Relaxed structures from a DFT study of Sb at the coincidence interface of Mo(110) with β-Si3N4(0001)

They can include metastable forms and reference structures, such as a clean host or a free molecule. Learned potentials proposed many of the starting structures, and made any amorphous part.

A periodic cell (Mo89N64SbSi48), relaxed in r2SCAN with the first 43 atoms held:
202
Lattice="0 7.7175 0 -13.6428 0 0 -1.589 -1.1952 25.0863" pbc="T T T"
Mo -8.42 0.877 0.298
Mo -11.044 1.123 0.42
Mo -5.679 1.087 0.377
Mo -12.134 3.573 0.398
Mo -6.43 3.648 0.365
Mo -1.152 3.65 0.389
Mo -9.145 3.692 0.401
Mo -12.894 6.326 0.419
Mo -1.97 6.362 0.403
Mo -0.095 1.065 0.539
Mo -3.803 3.901 0.468
Mo -4.747 6.328 0.488
Mo -2.956 1.171 0.599
Mo -10.226 6.048 0.669
Mo -7.429 6.262 0.733
N -11.529 1.501 22.033
N -2.222 1.028 22.066
N -6.637 1.457 22.091
Si -14.833 2.458 22.116
N -9.056 4.964 22.099
N -4.761 5.199 22.065
N -13.46 5.405 22.12
Si -10.848 -0.092 22.189
Si -8.401 1.648 22.213
Si -4.013 3.615 22.18
N -2.261 3.849 22.215
Si -1.586 5.47 22.223
Si -7.99 6.339 22.232
N -9.079 0.025 22.329
N -4.514 -0.034 23.431
Si -12.052 2.371 23.426
N -13.751 2.521 23.428
Si -2.784 0.249 23.51
Si -5.623 1.343 23.496
Si -12.49 5.491 23.542
Si -5.175 6.053 23.508
N -11.491 -0.788 23.635
N -8.998 2.539 23.582
N -4.45 2.666 23.573
N -11.335 4.028 23.596
Si -9.538 4.213 23.588
N -6.906 6.341 23.62
N -2.11 6.243 23.74
Mo -10.158 2.343 2.574
Mo -7.414 2.385 2.597
Mo -0.175 4.961 2.6
Mo -11.987 7.503 2.64
Mo -6.505 -0.12 2.72
Mo -12.908 2.377 2.692
Mo -4.709 2.426 2.671
Mo -1.979 2.432 2.658
Mo -11.085 4.897 2.676
Mo -8.316 4.91 2.74
Mo -5.599 4.954 2.72
Mo -2.891 4.998 2.672
Mo -9.253 7.532 2.682
Mo -3.815 7.543 2.677
Mo -1.079 7.523 2.668
Mo -13.815 1.089 4.882
Mo -11.079 1.072 4.89
Mo -8.364 1.086 4.881
Mo -5.614 1.099 4.885
Mo -2.894 1.094 4.904
Mo -11.999 3.634 4.888
Mo -9.257 3.639 4.876
Mo -6.523 3.653 4.905
Mo -3.791 3.669 4.907
Mo -1.082 3.667 4.891
Mo -12.903 6.221 4.877
Mo -10.176 6.221 4.889
Mo -7.44 6.235 4.913
Mo -4.718 6.232 4.911
Mo -1.983 6.237 4.903
Mo -12.001 -0.218 7.095
Mo -9.26 -0.215 7.11
Mo -6.532 -0.204 7.138
Mo -3.8 -0.199 7.133
Mo -1.094 -0.201 7.119
Mo -10.175 2.346 7.097
Mo -12.91 2.362 7.112
Mo -7.431 2.367 7.106
Mo -4.705 2.377 7.122
Mo -1.986 2.369 7.138
Mo -13.827 4.919 7.114
Mo -11.083 4.914 7.1
Mo -8.364 4.932 7.116
Mo -5.61 4.948 7.139
Mo -2.896 4.953 7.148
Mo -12.941 6.166 9.229
Mo -5.637 1.019 9.317
Mo -11.069 1.074 9.327
Mo -8.348 1.085 9.327
Mo -11.965 3.591 9.343
Mo -9.236 3.633 9.297
Mo -6.539 3.669 9.298
Mo -10.174 6.168 9.339
Mo -13.837 1.11 9.361
Mo -2.928 1.055 9.369
Mo -3.804 3.656 9.387
Mo -1.101 3.651 9.391
Mo -7.444 6.203 9.352
Mo -4.751 6.217 9.43
Mo -2.038 6.22 9.394
Mo -9.211 -0.205 11.404
Mo -4.767 2.396 11.386
Sb -12.135 -0.361 11.473
Mo -1.17 -0.2 11.519
Mo -7.409 2.404 11.476
Mo -10.92 4.81 11.526
Mo -13.592 4.884 11.463
Mo -6.527 -0.11 11.627
Mo -12.908 2.343 11.616
Mo -10.21 2.357 11.585
Mo -8.325 4.808 11.578
Mo -5.681 5.034 11.64
Mo -2.08 2.284 11.731
Mo -2.891 4.986 11.66
Mo -3.827 -0.089 11.787
N -2.375 0.691 13.133
N -6.765 1.345 13.445
N -2.343 3.658 13.377
Si -1.389 6.069 13.447
N -11.449 1.612 13.467
Si -4.095 3.523 13.501
N -9.077 5.004 13.538
N -4.656 5.191 13.498
Si -10.87 -0.026 13.637
Si -8.491 1.654 13.58
Si -14.28 3.364 13.596
Si -7.989 6.371 13.576
N -9.144 0.009 13.666
N -13.653 5.034 13.77
N -4.586 0.027 14.71
Si -2.828 0.269 14.804
Si -5.687 1.412 14.835
Si -12 2.357 14.931
N -11.337 3.973 14.892
Si -9.582 4.131 14.919
Si -5.238 6.109 14.859
N -13.75 2.525 15.008
N -8.891 2.526 15.02
N -4.601 2.781 14.98
Si -12.438 5.307 14.995
N -6.993 6.301 14.998
N -2.036 6.447 14.99
N -11.474 6.777 14.969
N -2.306 1.102 16.281
N -6.618 1.446 16.345
Si -1.214 2.483 16.341
N -2.265 3.901 16.293
N -4.766 5.293 16.343
Si -10.853 -0.14 16.425
N -9.092 0.03 16.398
N -11.56 1.468 16.375
Si -8.371 1.645 16.419
Si -4.034 3.686 16.359
N -9.099 4.944 16.395
N -13.423 5.36 16.435
Si -1.547 5.513 16.376
Si -8.025 6.333 16.416
N -4.557 0.032 17.733
Si -2.799 0.231 17.744
Si -5.607 1.449 17.772
Si -12.105 2.306 17.796
N -13.877 2.435 17.794
N -4.542 2.856 17.805
N -11.385 3.914 17.816
Si -9.617 4.096 17.826
Si -5.273 6.136 17.786
N -2.048 6.352 17.819
N -8.853 2.503 17.852
Si -12.431 5.333 17.855
N -7.037 6.31 17.851
N -11.366 6.74 17.856
N -2.283 1.044 19.205
N -11.597 1.458 19.226
N -6.593 1.476 19.226
Si -1.228 2.46 19.227
N -2.27 3.881 19.243
N -4.792 5.275 19.225
Si -10.836 -0.133 19.293
N -9.077 0.042 19.318
Si -8.356 1.652 19.291
Si -4.029 3.683 19.255
N -9.098 4.93 19.264
N -13.431 5.366 19.281
Si -1.562 5.495 19.276
Si -8.03 6.336 19.3
Si -2.799 0.197 20.648
Si -12.101 2.332 20.637
N -13.866 2.458 20.646
N -11.357 -0.956 20.74
N -4.56 0.009 20.675
Si -5.606 1.433 20.664
N -8.86 2.492 20.73
N -4.52 2.819 20.689
N -11.382 3.94 20.72
Si -9.604 4.095 20.707
Si -12.428 5.36 20.707
Si -5.277 6.111 20.673
N -7.034 6.32 20.735
N -2.073 6.312 20.732

A periodic cell (Mo89N64SbSi48), relaxed in r2SCAN with the first 43 atoms held:
202
Lattice="0 7.7175 0 -13.6428 0 0 -1.589 -1.1952 25.0863" pbc="T T T"
Mo -8.42 0.877 0.298
Mo -11.044 1.123 0.42
Mo -5.679 1.087 0.377
Mo -12.134 3.573 0.398
Mo -6.43 3.648 0.365
Mo -1.152 3.65 0.389
Mo -9.145 3.692 0.401
Mo -12.894 6.326 0.419
Mo -1.97 6.362 0.403
Mo -0.095 1.065 0.539
Mo -3.803 3.901 0.468
Mo -4.747 6.328 0.488
Mo -2.956 1.171 0.599
Mo -10.226 6.048 0.669
Mo -7.429 6.262 0.733
N -11.529 1.501 22.033
N -2.222 1.028 22.066
N -6.637 1.457 22.091
Si -14.833 2.458 22.116
N -9.056 4.964 22.099
N -4.761 5.199 22.065
N -13.46 5.405 22.12
Si -10.848 -0.092 22.189
Si -8.401 1.648 22.213
Si -4.013 3.615 22.18
N -2.261 3.849 22.215
Si -1.586 5.47 22.223
Si -7.99 6.339 22.232
N -9.079 0.025 22.329
N -4.514 -0.034 23.431
Si -12.052 2.371 23.426
N -13.751 2.521 23.428
Si -2.784 0.249 23.51
Si -5.623 1.343 23.496
Si -12.49 5.491 23.542
Si -5.175 6.053 23.508
N -11.491 -0.788 23.635
N -8.998 2.539 23.582
N -4.45 2.666 23.573
N -11.335 4.028 23.596
Si -9.538 4.213 23.588
N -6.906 6.341 23.62
N -2.11 6.243 23.74
Mo -10.151 2.353 2.572
Mo -7.408 2.398 2.594
Mo -1.963 2.441 2.649
Mo -13.806 4.972 2.598
Mo -11.978 7.512 2.638
Mo -6.497 -0.11 2.713
Mo -12.898 2.388 2.693
Mo -4.698 2.436 2.667
Mo -11.077 4.906 2.678
Mo -8.308 4.92 2.739
Mo -5.592 4.965 2.713
Mo -2.877 5.006 2.674
Mo -9.247 7.545 2.676
Mo -1.066 7.531 2.667
Mo -3.804 7.552 2.674
Mo -13.79 1.106 4.88
Mo -11.065 1.093 4.891
Mo -8.35 1.107 4.875
Mo -5.598 1.118 4.875
Mo -2.869 1.11 4.899
Mo -11.979 3.655 4.887
Mo -9.251 3.656 4.879
Mo -6.505 3.67 4.902
Mo -3.763 3.691 4.885
Mo -1.054 3.689 4.896
Mo -12.88 6.241 4.88
Mo -10.164 6.243 4.891
Mo -4.699 6.249 4.903
Mo -7.427 6.251 4.904
Mo -1.956 6.256 4.895
Mo -11.973 -0.184 7.117
Mo -9.243 -0.183 7.1
Mo -6.512 -0.179 7.109
Mo -3.755 -0.179 7.106
Mo -1.046 -0.183 7.119
Mo -12.88 2.394 7.12
Mo -10.147 2.386 7.108
Mo -7.42 2.411 7.085
Mo -4.675 2.397 7.1
Mo -1.958 2.402 7.117
Mo -13.78 4.958 7.133
Mo -11.066 4.954 7.114
Mo -8.343 4.965 7.095
Mo -5.578 4.965 7.12
Mo -2.868 4.974 7.138
Mo -5.598 1.097 9.207
Mo -11.064 1.117 9.322
Mo -8.338 1.11 9.296
Mo -2.858 1.083 9.335
Mo -9.24 3.661 9.318
Mo -6.537 3.666 9.273
Mo -12.858 6.245 9.331
Mo -7.426 6.204 9.314
Mo -13.804 1.154 9.357
Mo -11.944 3.65 9.382
Mo -3.752 3.686 9.367
Mo -1.056 3.696 9.381
Mo -10.149 6.202 9.354
Mo -4.703 6.223 9.375
Mo -1.956 6.253 9.38
Mo -9.157 -0.175 11.417
Mo -4.739 2.414 11.364
Mo -0.997 -0.179 11.543
Mo -11.995 -0.137 11.459
Mo -7.392 2.406 11.517
Mo -13.587 4.973 11.502
Sb -6.371 -0.18 11.559
Mo -3.63 -0.037 11.588
Mo -10.159 2.341 11.591
Mo -12.883 2.358 11.595
Mo -8.302 4.815 11.566
Mo -5.607 4.878 11.636
Mo -10.945 5.011 11.61
Mo -2.836 4.969 11.633
Mo -2.041 2.289 11.719
N -2.35 0.665 13.135
N -11.554 1.421 13.347
N -2.369 3.653 13.354
Si -4.11 3.507 13.522
N -9.255 4.927 13.528
N -4.714 5.162 13.502
Si -1.378 6.112 13.469
Si -10.9 -0.295 13.571
Si -8.553 1.635 13.636
N -6.843 1.664 13.598
Si -14.315 3.362 13.6
Si -8.141 6.25 13.615
N -9.155 -0.036 13.664
N -13.69 5.018 13.794
N -4.655 0.035 14.755
Si -2.89 0.261 14.8
Si -5.738 1.459 14.879
Si -12.071 2.218 14.862
N -11.426 3.852 14.876
Si -9.69 4.054 14.945
Si -5.281 6.108 14.856
N -13.811 2.458 14.977
N -4.583 2.769 15.005
Si -12.471 5.231 15.018
N -7.056 6.25 14.962
N -2.079 6.436 14.995
N -11.462 6.661 15.021
N -9.037 2.458 15.073
N -2.346 1.083 16.284
N -11.626 1.39 16.345
Si -1.25 2.454 16.334
N -2.284 3.889 16.295
N -4.796 5.288 16.34
Si -10.88 -0.197 16.43
N -9.121 -0.012 16.414
N -6.66 1.45 16.387
Si -8.419 1.61 16.447
Si -4.049 3.684 16.372
N -9.147 4.901 16.389
Si -1.575 5.5 16.382
Si -8.066 6.292 16.414
N -13.456 5.322 16.452
Si -2.828 0.22 17.748
N -4.585 0.024 17.756
Si -5.631 1.444 17.792
Si -12.134 2.267 17.767
N -13.902 2.412 17.781
N -4.561 2.851 17.816
N -11.412 3.879 17.806
Si -9.647 4.067 17.835
Si -5.295 6.127 17.785
N -7.063 6.281 17.839
N -2.07 6.342 17.825
N -8.892 2.475 17.876
Si -12.453 5.303 17.864
N -11.382 6.703 17.876
N -2.298 1.037 19.206
N -11.617 1.438 19.213
N -6.61 1.469 19.246
Si -1.241 2.45 19.222
N -2.282 3.873 19.246
N -4.804 5.269 19.226
Si -10.851 -0.15 19.295
N -9.091 0.026 19.327
Si -8.373 1.636 19.306
Si -4.041 3.678 19.258
N -9.113 4.914 19.263
N -13.446 5.349 19.291
Si -1.576 5.486 19.28
Si -8.046 6.32 19.298
Si -12.108 2.321 20.626
N -13.872 2.451 20.641
N -11.364 -0.964 20.749
N -4.565 0.006 20.684
Si -2.805 0.193 20.65
Si -5.609 1.43 20.669
N -8.87 2.486 20.739
N -4.526 2.815 20.695
N -11.389 3.932 20.718
Si -9.612 4.089 20.711
Si -12.433 5.353 20.709
Si -5.283 6.108 20.672
N -7.041 6.312 20.73
N -2.08 6.308 20.736

A periodic cell (Mo89N64SbSi48), relaxed in r2SCAN with the first 43 atoms held:
202
Lattice="0 7.7175 0 -13.6428 0 0 -1.589 -1.1952 25.0863" pbc="T T T"
Mo -8.42 0.877 0.298
Mo -11.044 1.123 0.42
Mo -5.679 1.087 0.377
Mo -12.134 3.573 0.398
Mo -6.43 3.648 0.365
Mo -1.152 3.65 0.389
Mo -9.145 3.692 0.401
Mo -12.894 6.326 0.419
Mo -1.97 6.362 0.403
Mo -0.095 1.065 0.539
Mo -3.803 3.901 0.468
Mo -4.747 6.328 0.488
Mo -2.956 1.171 0.599
Mo -10.226 6.048 0.669
Mo -7.429 6.262 0.733
N -11.529 1.501 22.033
N -2.222 1.028 22.066
N -6.637 1.457 22.091
Si -14.833 2.458 22.116
N -9.056 4.964 22.099
N -4.761 5.199 22.065
N -13.46 5.405 22.12
Si -10.848 -0.092 22.189
Si -8.401 1.648 22.213
Si -4.013 3.615 22.18
N -2.261 3.849 22.215
Si -1.586 5.47 22.223
Si -7.99 6.339 22.232
N -9.079 0.025 22.329
N -4.514 -0.034 23.431
Si -12.052 2.371 23.426
N -13.751 2.521 23.428
Si -2.784 0.249 23.51
Si -5.623 1.343 23.496
Si -12.49 5.491 23.542
Si -5.175 6.053 23.508
N -11.491 -0.788 23.635
N -8.998 2.539 23.582
N -4.45 2.666 23.573
N -11.335 4.028 23.596
Si -9.538 4.213 23.588
N -6.906 6.341 23.62
N -2.11 6.243 23.74
Mo -10.144 2.356 2.567
Mo -7.404 2.404 2.592
Mo -1.96 2.446 2.642
Mo -13.798 4.975 2.588
Mo -11.969 7.516 2.631
Mo -6.496 -0.101 2.704
Mo -12.888 2.393 2.683
Mo -4.699 2.443 2.659
Mo -11.065 4.907 2.674
Mo -8.306 4.925 2.736
Mo -5.59 4.974 2.712
Mo -2.873 5.013 2.659
Mo -1.059 7.537 2.654
Mo -9.24 7.551 2.67
Mo -3.804 7.558 2.667
Mo -13.774 1.115 4.859
Mo -11.041 1.107 4.879
Mo -8.339 1.117 4.869
Mo -5.596 1.128 4.87
Mo -2.862 1.12 4.866
Mo -11.96 3.664 4.87
Mo -9.23 3.669 4.878
Mo -6.507 3.684 4.891
Mo -3.765 3.698 4.872
Mo -1.04 3.7 4.869
Mo -12.858 6.254 4.857
Mo -10.149 6.254 4.887
Mo -7.424 6.267 4.901
Mo -4.7 6.259 4.881
Mo -1.95 6.265 4.872
Mo -11.949 -0.165 7.098
Mo -9.214 -0.16 7.111
Mo -6.507 -0.161 7.113
Mo -3.765 -0.174 7.077
Mo -1.019 -0.169 7.066
Mo -12.846 2.412 7.08
Mo -10.129 2.407 7.099
Mo -7.404 2.422 7.101
Mo -4.683 2.407 7.065
Mo -1.941 2.418 7.064
Mo -13.748 4.978 7.084
Mo -11.034 4.971 7.099
Mo -8.325 4.984 7.11
Mo -5.58 4.986 7.104
Mo -2.856 4.992 7.076
Mo -2.902 1.056 9.214
Mo -13.771 1.149 9.3
Mo -8.292 1.142 9.322
Mo -5.607 1.077 9.28
Mo -11.033 1.158 9.308
Mo -9.206 3.701 9.341
Mo -6.494 3.7 9.275
Mo -3.777 3.708 9.271
Mo -0.991 3.73 9.261
Mo -12.809 6.27 9.289
Mo -1.914 6.268 9.298
Mo -11.921 3.695 9.37
Mo -7.371 6.248 9.367
Mo -10.115 6.255 9.352
Mo -4.696 6.277 9.352
Mo -1.016 -0.267 11.446
Mo -11.989 -0.095 11.425
Mo -9.148 -0.109 11.401
Sb -1.947 2.282 11.423
Mo -4.652 2.42 11.367
Mo -2.811 4.936 11.353
Mo -3.74 -0.125 11.542
Mo -7.336 2.429 11.496
Mo -8.253 4.855 11.548
Mo -13.551 5.083 11.54
Mo -6.415 -0.077 11.633
Mo -10.165 2.394 11.583
Mo -12.844 2.458 11.575
Mo -10.905 5.082 11.629
Mo -5.553 5.024 11.676
N -2.324 -0.202 13.228
N -11.591 1.467 13.341
N -6.79 1.355 13.458
Si -4.095 3.629 13.515
N -2.384 4.197 13.501
N -9.235 5.024 13.498
Si -10.931 -0.236 13.569
Si -8.527 1.647 13.582
Si -14.34 3.506 13.558
N -4.961 5.141 13.592
Si -8.096 6.363 13.586
N -9.201 0.019 13.661
Si -1.766 5.878 13.689
N -13.749 5.216 13.779
N -4.675 -0.017 14.809
Si -5.7 1.411 14.844
Si -12.115 2.287 14.832
N -11.45 3.92 14.836
Si -2.919 0.063 14.909
N -13.875 2.542 14.93
Si -9.687 4.118 14.901
Si -5.386 6.087 14.936
N -8.946 2.531 15.012
N -4.564 2.756 14.96
Si -12.521 5.308 15.018
N -7.121 6.305 15.015
N -11.501 6.722 15.021
N -2.239 6.265 15.275
N -2.332 1.016 16.291
N -11.653 1.45 16.316
N -6.652 1.463 16.347
Si -1.277 2.415 16.333
Si -10.911 -0.143 16.423
N -9.155 0.044 16.415
Si -8.411 1.651 16.416
Si -4.087 3.647 16.381
N -2.321 3.811 16.394
N -9.187 4.935 16.384
N -4.876 5.231 16.38
Si -8.119 6.333 16.434
N -13.475 5.311 16.483
Si -1.602 5.4 16.549
N -4.596 -0.008 17.762
Si -2.832 0.18 17.779
Si -5.642 1.418 17.781
Si -12.147 2.29 17.764
N -13.913 2.396 17.775
N -4.575 2.816 17.828
N -11.42 3.895 17.816
Si -9.659 4.085 17.828
Si -5.331 6.102 17.809
N -8.884 2.5 17.857
Si -12.456 5.316 17.877
N -7.096 6.303 17.852
N -2.087 6.306 17.937
N -11.407 6.736 17.867
N -2.306 1.028 19.215
N -11.616 1.455 19.205
N -6.621 1.456 19.236
Si -1.246 2.437 19.226
N -4.83 5.244 19.239
Si -10.863 -0.136 19.292
N -9.106 0.038 19.327
Si -8.381 1.644 19.293
Si -4.051 3.658 19.264
N -2.287 3.857 19.285
N -9.128 4.925 19.264
N -13.445 5.342 19.312
Si -8.065 6.332 19.308
Si -1.575 5.465 19.351
Si -12.107 2.325 20.627
N -13.871 2.445 20.641
N -11.367 -0.958 20.747
N -4.573 -0.002 20.683
Si -2.815 0.192 20.661
Si -5.618 1.422 20.664
N -8.868 2.489 20.734
N -4.533 2.804 20.702
N -11.386 3.933 20.727
Si -9.613 4.09 20.71
Si -12.426 5.353 20.717
Si -5.293 6.101 20.676
N -7.049 6.316 20.733
N -2.09 6.309 20.772

A slab (Mo89N64SbSi48), relaxed in r2SCAN with the first 43 atoms held:
202
Lattice="0 7.7175 0 -13.6428 0 0 0 0 36.51" pbc="T T F"
N -2.222 1.028 15.489
N -11.529 1.501 15.456
N -6.637 1.457 15.515
Si -1.19 2.458 15.539
N -9.056 4.964 15.523
N -4.761 5.199 15.489
N -13.46 5.405 15.544
Si -8.401 1.648 15.637
Si -4.013 3.615 15.604
N -2.261 3.849 15.639
Si -1.586 5.47 15.646
Si -10.848 7.625 15.613
Si -7.99 6.339 15.655
N -9.079 0.025 15.752
Si -12.052 2.371 16.849
Si -2.784 0.249 16.934
Si -5.623 1.343 16.92
N -0.108 2.521 16.851
Si -5.175 6.053 16.932
N -4.514 7.683 16.855
N -8.998 2.539 17.006
N -4.45 2.666 16.996
N -11.335 4.028 17.02
Si -9.538 4.213 17.011
Si -12.49 5.491 16.966
N -6.906 6.341 17.044
N -11.491 6.929 17.059
N -2.11 6.243 17.164
Mo -10.009 7.399 18.808
Mo -0.08 2.378 18.908
Mo -10.734 2.497 18.911
Mo -8.019 2.453 18.875
Mo -2.741 2.455 18.899
Mo -0.84 5.131 18.929
Mo -3.559 5.167 18.913
Mo -12.633 7.645 18.93
Mo -7.268 7.608 18.887
Mo -5.392 2.706 18.978
Mo -6.336 5.132 18.998
Mo -1.684 7.586 19.049
Mo -4.545 7.692 19.109
Mo -11.815 4.852 19.179
Mo -9.018 5.067 19.243
N -2.411 3.796 6.497
N -9.098 0.029 6.713
N -1.874 0.229 6.809
N -11.558 1.437 6.895
N -6.641 1.445 6.904
N -9.151 4.947 6.908
N -4.888 5.223 6.893
Si -10.787 0.058 7.145
Si -8.218 1.484 7.146
Si -3.954 3.922 7.079
N -0.086 5.213 7.13
Si -8.269 6.264 7.151
Si -1.349 6.432 7.174
Si -0.993 3.717 7.253
N -4.593 0.026 8.237
Si -5.61 1.453 8.237
Si -12.1 2.283 8.24
Si -5.3 6.111 8.231
Si -2.848 0.13 8.269
N -0.218 2.624 8.313
N -4.471 2.808 8.323
N -11.401 3.899 8.257
Si -9.632 4.082 8.263
N -8.933 2.448 8.364
Si -12.441 5.278 8.379
N -7.088 6.366 8.373
N -11.387 6.699 8.35
N -2.233 6.223 8.601
N -2.277 1.004 9.722
Si -1.247 2.401 9.745
N -2.271 3.824 9.749
N -9.125 0.025 9.761
N -11.676 1.431 9.754
N -6.597 1.494 9.77
Si -8.353 1.641 9.828
Si -4.068 3.679 9.782
N -9.122 4.884 9.786
N -4.857 5.258 9.766
N -13.419 5.354 9.849
Si -8.071 6.301 9.833
Si -10.896 7.575 9.832
Si -1.565 5.426 9.914
N -4.567 0.004 11.195
Si -2.807 0.184 11.187
Si -5.607 1.429 11.199
Si -12.132 2.286 11.191
N -0.251 2.418 11.191
N -4.537 2.831 11.229
N -11.397 3.889 11.229
Si -9.633 4.071 11.232
Si -5.298 6.115 11.2
N -8.873 2.477 11.257
Si -12.432 5.311 11.273
N -7.071 6.307 11.256
N -2.06 6.304 11.318
N -11.371 6.725 11.268
N -2.283 1.023 12.634
N -11.609 1.449 12.632
Si -1.236 2.44 12.641
N -4.817 5.254 12.648
N -9.09 0.032 12.725
N -6.601 1.466 12.653
Si -8.361 1.639 12.707
Si -4.037 3.67 12.676
N -2.274 3.861 12.686
N -9.107 4.912 12.673
N -13.426 5.346 12.71
Si -1.56 5.468 12.747
Si -8.046 6.323 12.715
Si -10.847 7.578 12.707
Si -12.103 2.324 14.05
N -4.565 0 14.109
Si -2.805 0.191 14.077
Si -5.608 1.426 14.087
N -0.224 2.45 14.062
N -8.862 2.483 14.148
N -4.523 2.81 14.117
N -11.38 3.932 14.145
Si -9.604 4.088 14.126
Si -12.423 5.352 14.133
Si -5.284 6.102 14.091
N -7.044 6.315 14.151
N -2.078 6.306 14.178
N -11.358 6.758 14.162
Mo -11.745 1.156 21.085
Mo -9.008 1.198 21.113
Mo -1.759 3.775 21.106
Mo -13.569 6.315 21.146
Mo -6.296 1.24 21.182
Mo -3.564 1.246 21.157
Mo -0.846 1.191 21.21
Mo -12.669 3.708 21.195
Mo -7.192 3.768 21.232
Mo -4.472 3.812 21.184
Mo -10.844 6.345 21.193
Mo -2.659 6.339 21.181
Mo -8.093 6.412 21.227
Mo -5.403 6.358 21.185
Mo -9.903 3.724 21.253
Mo -13.573 2.463 23.398
Mo -10.843 2.465 23.405
Mo -8.108 2.477 23.42
Mo -5.373 2.49 23.403
Mo -2.651 2.494 23.404
Mo -0.835 5.049 23.396
Mo -11.762 5.051 23.414
Mo -9.035 5.061 23.432
Mo -6.3 5.056 23.415
Mo -3.565 5.063 23.399
Mo -12.657 7.616 23.414
Mo -9.942 7.637 23.393
Mo -7.207 7.639 23.395
Mo -4.473 7.638 23.409
Mo -1.751 7.627 23.386
Mo -11.753 1.186 25.631
Mo -9.035 1.19 25.643
Mo -6.295 1.2 25.63
Mo -3.562 1.203 25.625
Mo -0.833 1.206 25.631
Mo -12.663 3.764 25.63
Mo -9.938 3.761 25.633
Mo -7.205 3.767 25.634
Mo -4.474 3.775 25.633
Mo -1.746 3.772 25.626
Mo -13.578 6.344 25.633
Mo -10.85 6.331 25.649
Mo -8.12 6.34 25.64
Mo -2.647 6.347 25.634
Mo -5.387 6.351 25.627
Mo -13.577 2.479 27.865
Mo -10.857 2.479 27.885
Mo -8.113 2.461 27.859
Mo -5.386 2.486 27.869
Mo -2.664 2.494 27.87
Mo -9.019 5.042 27.879
Mo -6.295 5.047 27.871
Mo -11.752 5.053 27.87
Mo -3.575 5.073 27.853
Mo -0.831 5.056 27.879
Mo -12.665 7.626 27.878
Mo -9.938 7.598 27.876
Mo -7.208 7.624 27.865
Mo -4.479 7.629 27.863
Mo -1.752 7.654 27.871
Mo -11.687 1.126 29.987
Mo -9.014 1.14 30.008
Mo -6.301 1.206 29.994
Mo -3.573 1.204 30.003
Mo -0.825 1.223 30.017
Mo -9.839 3.704 29.988
Mo -7.208 3.759 30.012
Mo -4.473 3.776 30.011
Mo -1.844 3.827 29.979
Mo -10.862 6.313 30.021
Mo -8.114 6.33 30.002
Mo -5.383 6.325 29.993
Mo -2.673 6.398 30.002
Mo -0.004 6.405 29.985
Sb -12.665 3.767 30.48
